Computed values

Crystal, System, Functional, Remark, log10 k (k in s⁻¹) at 400 °C, log10 k (k in s⁻¹) at 600 °C, log10 k (k in s⁻¹) at 800 °C, log10 k (k in s⁻¹) at 1000 °C
otherwise H-covered Si(111), "reaction Cl* + H* → HCl(g) (recombinative desorption) at two neighbouring top atoms (Si-Cl and Si-H), 1.15 nm² cell", transition-state theory on HSE06-D3(BJ)//r2SCAN+rVV10, r2SCAN+rVV10 missed its lab check on barriers; the saddle may be that of another motion, -8.8, -3.4, -0.1, 2.2